Calculated properties

N-type carriers in magnesium metaniobate (P42/mnm, tetragonal) was studied in r2SCAN + spin-orbit coupling, where its Seebeck coefficient (1e+18 cm⁻³ doping, 600 K) equals -735 uV/K, its Seebeck coefficient (1e+19 cm⁻³ doping, 600 K) equals -536 uV/K, its Seebeck coefficient (1e+20 cm⁻³ doping, 600 K) equals -338 uV/K and its Seebeck coefficient (1e+21 cm⁻³ doping, 600 K) equals -143 uV/K.
Valence-band holes in In7GaO12 (C2/c, monoclinic) was studied in HSE06 + spin-orbit coupling (remark: The holes are so heavy that they may hop rather than move in bands, which the calculation assumes), where its Seebeck coefficient (1e+18 cm⁻³ doping, 600 K) equals 843 uV/K, its Seebeck coefficient (1e+19 cm⁻³ doping, 600 K) equals 645 uV/K, its Seebeck coefficient (1e+20 cm⁻³ doping, 600 K) equals 447 uV/K and its Seebeck coefficient (1e+21 cm⁻³ doping, 600 K) equals 250 uV/K.